DFT results

Q: What does PET-OMAD-S (machine-learned potential) give for BaPtTe (barium platinum telluride) (P63/mmc)?
A: The incompressibility is 63 GPa.

Task: estimate the HSE06+D3(BJ) result for HSbS2 (C2/m) (+0.8% biaxial strain in the (010) plane).
Answer: lowest ω_opt(Γ) (< 0 if imaginary) -48.38 1/cm

Task: estimate the GGA-PBEsol result for Ni2AgCuIn2 intermetallic (P3m1) (-2% biaxial strain in the (11-20) plane).
Answer: electronic density of states near the Fermi level (within about 0.2 eV) 0.466 states/eV per atom and mean in-plane normal stress in the tension-positive convention -4.399 GPa

Q: What does SevenNet-0 (machine-learned potential) give for PbNbP2O8 (C2/m) (on the lattice of BaNbP2O8) (remark: without LO-TO splitting)?
A: The ω_max(Γ) is 1054 1/cm.

Task: estimate the HSE result for NaScBi2O6 (sodium scandium bismuth oxide) (R3) (+3% biaxial strain in the (0001) plane, other dimensions held).
Answer: calculated minimum direct band gap 1.525 eV

Q: What does r²SCAN give for Al4PAs2Sb (I-4)?
A: The S-wave velocity of the polycrystalline material is 3.457 km/s and the Debye temperature from elastic wave velocities is 397.8 K.

Task: estimate the DFT-LDA result for NaMgBO3 (P-1).
Answer: E_form -2.72 eV atom⁻¹

Q: What does HSE give for Sc2NiAl8 intermetallic (P4/mmm)?
A: The elastic constant C33 is 213.5 GPa, the elastic constant C44 is 70.93 GPa, the Voigt-Reuss-Hill Poisson ratio ν_VRH is 0.191, the vL (polycrystal) is 7.773 km/s, the S-wave velocity of the polycrystalline material is 4.802 km/s and the Debye temperature from elastic wave velocities is 619.7 K.

Q: What does PET-OMAD-S (machine-learned potential) give for TaNb4Mo intermetallic (Cmmm) (+2% uniaxial strain along [100]) (remark: without LO-TO splitting)?
A: The ω_max(Γ) is 220 1/cm.

Q: What does GGA-PBEsol give for Ba4N2HBr (R-3m)?
A: The incompressibility is 39 GPa.

Q: What does r²SCAN give for Ga2ScAsS3 (Cm)?
A: The volume is 24.6 A^3/atom.

Q: What does GGA-PBEsol give for HfNi6Ga intermetallic (P4/mmm)?
A: The resistivity ρ at 300 K is 18.7 uOhm cm.